DFT results

Zn5Cu in P4/mmm was studied in GGA-PBEsol (remark: without LO-TO splitting), where its ω_max(Γ) equals 203 cm^-1.
Within r²SCAN, YIrAgAl5 in C2/m (-1% uniaxial strain along [010]) is found to have a longest Ag–X distance (X = first-shell neighbor) of 2.756 Å and a strain averaged over the two transverse directions of 0.316 %.
Bi3SbSe3 in P21/m was studied in WC, where its calculated min. direct gap equals 0.539 eV.
VPd3 in Fmmm (+1% biaxial strain in the (001) plane) was studied in GGA-PBEsol, where its density of states N(E) averaged over approximately E_F ± 0.4 eV equals 0.859 states/eV per atom, its largest atomic spin magnetic moment equals 0.840 Bohr magnetons, its strain-induced change in total energy equals 2.158 meV/atom and its half-trace of the in-plane stress tensor (compression negative) equals 2.554 GPa.
C7H3IN4 in P21 was studied in r2SCAN+D3(BJ), where its calculated energy gap equals 2.80 eV.
Within r2SCAN+rVV10, C22H12Se4 in P-1 is found to have an average electron effective mass of 1.90 m₀.
Pb2SnTiO6 in Fm-3m (biaxial ε_∥ = +2.25%, (001) plane) was studied in r²SCAN, where its calculated min. direct gap equals 2.728 eV.
HfTiS4 in C2/m was studied in r2SCAN+D3(BJ) (remark: doubtful), where its average electron effective mass equals 0.59 m₀.
Ag3BiSe4 in Pmm2 was studied in MACE-MPA-0 (machine-learned potential), where its total energy with respect to the I-42m-ordered phase equals 25.03 meV/atom.
Within LDA, VMnFe in P4/nmm (remark: doubtful: the cell isn't fully relaxed) is found to have a density of states N(E) averaged over approximately E_F ± 0.2 eV of 1.037 states/eV per atom, a spin polarization around the Fermi energy of 0.41 % and a largest atomic spin magnetic moment of 0.909 Bohr magnetons.
Within r2SCAN+rVV10, Ge8SiC7 in P3m1 (at 1.5 gigapascals) is found to have an a of 2.907 Å, a c-axis lattice parameter of 29.11 Å, a density ρ of 5.402 g/cm^3, an average nearest-neighbor distance of 1.888 Å, a shortest Si–X distance (X in the first shell) of 1.829 Å and a longest Si–X distance (X = first-shell neighbor) of 1.829 Å.
Cu2CoS3 in Pmmn (-0.5% strain applied along the [001] axis) was studied in PBEsol+DMFT, where its calculated energy gap equals 0.00 eV.
AgAlTe2 in Cm was studied in HSE, where its density of states N(E) averaged over approximately E_F ± 0.4 eV equals 0.081 states/eV per atom.
Within SOGGA11, MgZrZn in P4/nmm is found to have a density of states N(E) averaged over approximately E_F ± 0.2 eV of 0.613 states/eV per atom.
Within GGA-PBEsol, Y2SnTe4 in Cm (at 1 gigapascals) is found to have an average electron effective mass of 0.28 m₀.
Co2Ag3Ni3 in Amm2 was studied in HSE, where its calculated energy gap equals 0.00 eV.